Calculations on MgAu2Ga [P63/mmc, hexagonal] (r2SCAN structure) with LAK + Boltzmann transport with a constant mean free path (remark: not checked against measurements) yield a transverse orbital magnetoresistance Δρ/ρ at Bλ = 100 T nm (averaged over three axes) of 1.8 %, a transverse orbital magnetoresistance Δρ/ρ at Bλ = 1000 T nm (averaged over three axes) of 40 %, a relative resistivity change from orbital motion in a longitudinal magnetic field, averaged over three axes at Bℓ = 100 T nm of 0.74 % and a relative resistivity change from orbital motion in a longitudinal magnetic field, averaged over three axes at Bℓ = 1000 T nm of 14 %.
Calculations on a Zn atom (with a share of the trapped electrons; neighbours O at 1.89 and 1.94 Å; nearest metal Ga at 2.54 Å; 1.62 Å from the defect) at an O vacancy (charge 0; the missing O was bonded to 2 Ga and 1 Zn; nearest metals Zn at 1.6 Å, Ga at 1.8 Å, Ga at 1.8 Å, Zn at 3.2 Å and In at 3.4 Å) in a-InGaZnO4 (cooling rate 270 K/ps) with r2SCAN (remark: not checked against measurements; a learned potential made the glass; with the core hole its sign may differ) yield a Zn 1s binding energy shift without final-state effects, relative to the Zn average in the defect-free film of 1.74 eV and a Zn 1s BE shift (initial state only, same atom, defective minus pristine) of 0.92 eV.
With HISS, we obtain for a C_Si-V_Si pair in Si (net spin 1 μB at charge +1 and 0 μB at charge 0) (remark: the spin is unsure; may be a broken-symmetry spin state; the carrier changes its orbital on the way; such barriers missed their lab check, and real ones can be far lower) a Marcus activation energy for electron capture by the defect in charge state +1 of 1.20 eV, a classical hole capture barrier at charge 0 from the configuration coordinate diagram of 0.19 eV and a Marcus-theory energy barrier to hole capture, initial charge 0 of 0.04 eV.
With ωB97M-V/C-PCM//B3LYP-D4, we obtain for aqueous In-As scission with OH⁻ as the etching species (In(OH)2(H2O)-AsH2 cluster for InAs) (3 further explicit waters, etchant at 1 mol/L, hydrolysis) (remark: this method missed its lab check; includes the metal's uptake of water; the metal may hold too few waters) a Gibbs free energy of the reactant complex relative to the separated reactants at 25 °C of -60.3 kJ/mol, a Gibbs energy of the intermediate relative to the separated reactants (with the bond broken and no new group other than water on the metal, 25 °C) of 37.4 kJ/mol, a free energy of the hydrogen-transfer transition state TS2 with respect to the isolated reactants at 25 °C of 50.0 kJ/mol and a product-complex free energy at 25 °C, referenced to the free reactants of 0.1 kJ/mol.
Calculations on the CH3N(C)CH/Ru(0001) adsorption system with rev-vdW-DF2 (remark: this method missed its lab check) yield a ΔE_form with CH4, NH3 and H2 gases as the energy reference of 3.05 eV.
Calculations on the reaction OH* + Hacac → acac* + H2O (Hacac = acetylacetone (enol)) on amorphous WO3 slab with a surface OH density of 4.1 per nm², modeling the native oxide on tungsten (1.46 nm² cell) with rev-vdW-DF2//r2SCAN+rVV10 (remark: r2SCAN+rVV10 missed its lab check on barriers; one patch of a glass that a learned potential made) yield a ΔE‡ (from the adsorbed state) of 1.30 eV and an energy of the transition state with respect to the separated reactants of 0.38 eV.
With ωB97X-D3(BJ), we obtain for gaseous ClF2⁺ (singlet, cation of: chlorine difluoride) a harmonic wavenumber of normal mode 1 of 3 in order of increasing frequency of 376 cm-1, a harmonic wavenumber of normal mode 2 of 3 in order of increasing frequency of 908 cm-1 and a harmonic wavenumber of normal mode 3 of 3 in order of increasing frequency of 925 cm-1.
With LC-ωPBE-D3(BJ)/SMD//B3LYP-D4 with no outer waters, we obtain for the aqueous process yielding the trigonal-bipyramidal anion [InF3(OH)(H2O)]⁻ from the octahedral anion [InF3(OH)(H2O)2]⁻ (singlet reactant and product) (balanced by liquid water) (remark: not checked against measurements) a ΔG°(25 °C) of -0.4 kJ/mol.
With PBEsol on rescaled r2SCAN geometries, we obtain for interstitial C (C_i) diffusion in TaN [P-6m2, hexagonal] (at rest C takes a site of N and pushes that atom out) (remark: not checked against measurements; a lower path may have been missed) a classical energy barrier to three-dimensional migration (no ZPE) of 3.09 eV and an E_m for 3D diffusion (incl. r2SCAN ZPE) of 3.03 eV.
With r2SCAN, we obtain for the APB on (100) in CuAu [P4/mmm, tetragonal] (with a shift of 1/2[011]) (remark: rough) an expansion normal to the fault plane of 0.03 Å.
Calculations on V_O defect in amorphous Ga-Zn oxide, Ga/Zn = 1/2 with HSE06 (remark: a learned potential made the glass; probably too shallow; leaves out levels buried in the valence band) yield a standard deviation across sites of the occupied Kohn–Sham defect state energy, in the 0 charge state of 0.34 eV.
With r2SCAN+rVV10, we obtain for the reaction Ti-O + NH3 → Ti-NH2 + H-O of one molecule with one Ti-O bond in TiO2 in non-crystalline form (at the bond with the lowest transition state found) (remark: barely checked against measurements; a learned potential made the glass; probably about 0.2 eV too low, to judge by coupled cluster on molecules; the search is unsure in glasses with a metal; the attacked bond doesn't fully break) an activation barrier ΔE‡ referenced to the molecule's most stable precursor state at the bond of 1.07 eV.